Calculations on the reaction Ru(tmm)(CO)3 → Ru(tmm)(CO)2* + CO (Ru(tmm)(CO)3 = tricarbonyl(trimethylenemethane)ruthenium) at a full inhibitor layer of HCOOH (bound by HCOOH + OH* → CHO2* + H2O; 1.4 per nm²), less one molecule per cell, on methylated amorphous SiO2 as a model for SiOCH, with 2.8 Si–CH3 nm⁻² and 1.4 OH nm⁻² (1.45 nm² periodic slab, gas held at 10 Pa) with transition-state theory on r²SCAN+rVV10 (remark: not checked against measurements; an unconfirmed saddle; one patch of a glass that a learned potential made; the slab may have a lower form; with estimated vibrations) yield an Arrhenius Ea of the reaction from the adsorbed state at 250 °C of 1.78 eV, a log10 of the first-order pre-exponential factor for reaction of the adsorbed species in s⁻¹ at 250 °C of 13.1, a log10 of the first-order rate constant for reaction of the adsorbed species, in s⁻¹, at 250 °C of -4.0, a log10 of the reverse rate constant in s⁻¹ at 250 °C of 9.7 and a lg of the reactive collision probability at the surface at 250 °C of -17.5.